Computed values

According to r²SCAN, cubic Co2MnAl in Fm-3m has a largest atom-resolved magnetic moment of 2.86 μ_B, a magnetisation μ_0M of 1.06 T, an unsigned degree of spin polarisation at E_F of 38 % and an E(lowest non-FM order) − E(FM) of 42 meV per magnetic atom. In the lab, it shows a saturation magnetisation of 0.988 T (bulk). According to r²SCAN, orthorhombic V2Mn3Al in Cmmm has a largest atom-resolved magnetic moment of 3.11 μ_B, a magnetisation μ_0M of 0.57 T and an unsigned degree of spin polarisation at E_F of 73 %.